Computed values

Crystal  Symmetry  Method  Result
rhombohedral ordered In0.8Al0.2N  R3m  GGA-PBEsol  G_Hill 57.76 GPa; isotropic Young's modulus in the Voigt–Reuss–Hill (VRH) scheme 152.9 GPa; stiffness matrix element C11 235.2 GPa; stiffness matrix element C12 101.7 GPa; stiffness matrix element C13 87.26 GPa; stiffness matrix element C33 281.9 GPa
monoclinic Au2CaSnS3Te  Cm  PET-MAD-S 1.6 (machine-learned potential)  G_Hill 11.05 GPa; isotropic Young's modulus in the Voigt–Reuss–Hill (VRH) scheme 29.87 GPa; Poisson's ratio (Voigt–Reuss–Hill average) 0.352; polycrystalline P-wave velocity 2.838 km/s; aggregate shear-wave velocity V_S 1.356 km/s; Debye temperature from elastic constants 151.7 K
monoclinic Sr2Li2HfSe5  C2/m  PET-MAD-S 1.6 (machine-learned potential)  G_Hill 23.29 GPa; isotropic Young's modulus in the Voigt–Reuss–Hill (VRH) scheme 58.83 GPa; Poisson's ratio (Voigt–Reuss–Hill average) 0.263; polycrystalline P-wave velocity 3.747 km/s; aggregate shear-wave velocity V_S 2.124 km/s; Debye temperature from elastic constants 242.0 K
tetragonal Hf2TaMoC4  I4/mmm  PET-OMat-S (machine-learned potential)  G_Hill 191.5 GPa; isotropic Young's modulus in the Voigt–Reuss–Hill (VRH) scheme 465.9 GPa; stiffness matrix element C11 571.2 GPa; stiffness matrix element C12 132.9 GPa; stiffness matrix element C13 119.8 GPa; stiffness matrix element C33 575.7 GPa
orthorhombic AuCuGaAl  Cmme  PET-OMat-S (machine-learned potential)  G_Hill 19.89 GPa; isotropic Young's modulus in the Voigt–Reuss–Hill (VRH) scheme 55.34 GPa; Poisson's ratio (Voigt–Reuss–Hill average) 0.391; polycrystalline P-wave velocity 3.487 km/s; aggregate shear-wave velocity V_S 1.475 km/s; Debye temperature from elastic constants 196.1 K
TiRhBi  F-43m  PET-OMAD-S (machine-learned potential)  G_Hill 45.79 GPa; isotropic Young's modulus in the Voigt–Reuss–Hill (VRH) scheme 123.2 GPa; stiffness matrix element C11 199.5 GPa; stiffness matrix element C12 99.84 GPa; stiffness matrix element C44 43.29 GPa; Poisson's ratio (Voigt–Reuss–Hill average) 0.346
hexagonal Sc5In  P-62m  PET-OMat-S (machine-learned potential)  G_Hill 25.08 GPa; isotropic Young's modulus in the Voigt–Reuss–Hill (VRH) scheme 65.39 GPa; stiffness matrix element C11 80.54 GPa; stiffness matrix element C12 43.25 GPa; stiffness matrix element C13 38.74 GPa; stiffness matrix element C33 98.32 GPa
hexagonal CePdSb  P63/mmc  PET-OMat-S (machine-learned potential)  G_Hill 30.40 GPa; isotropic Young's modulus in the Voigt–Reuss–Hill (VRH) scheme 79.92 GPa; stiffness matrix element C11 141.4 GPa; stiffness matrix element C12 81.76 GPa; stiffness matrix element C13 44.76 GPa; stiffness matrix element C33 75.17 GPa
Sn4STe3  R-3m  LDA  G_Hill 33.01 GPa; isotropic Young's modulus in the Voigt–Reuss–Hill (VRH) scheme 81.89 GPa; stiffness matrix element C11 95.49 GPa; stiffness matrix element C12 25.89 GPa; stiffness matrix element C13 39.10 GPa; stiffness matrix element C33 74.54 GPa
hexagonal V4ZnInN2  P-6m2  SevenNet-0 (machine-learned potential)  G_Hill 32.70 GPa; isotropic Young's modulus in the Voigt–Reuss–Hill (VRH) scheme 90.16 GPa; stiffness matrix element C11 150.8 GPa; stiffness matrix element C12 93.26 GPa; stiffness matrix element C13 110.7 GPa; stiffness matrix element C33 209.1 GPa
tetragonal RbKCaH4  I4mm  GGA-PBEsol  G_Hill 13.88 GPa; isotropic Young's modulus in the Voigt–Reuss–Hill (VRH) scheme 33.75 GPa; stiffness matrix element C11 44.50 GPa; stiffness matrix element C12 7.06 GPa; stiffness matrix element C13 9.05 GPa
Ti4C  I41/amd  PET-OMAD-S (machine-learned potential)  G_Hill 61.42 GPa; isotropic Young's modulus in the Voigt–Reuss–Hill (VRH) scheme 161.5 GPa; stiffness matrix element C11 274.4 GPa; stiffness matrix element C12 79.03 GPa; stiffness matrix element C13 98.60 GPa; stiffness matrix element C33 209.8 GPa